First-principles data

PBE run on LaNiZnSi (Cmmm), (100) surface, 10.4 Å film finished: surface energy = 1.08 J/m2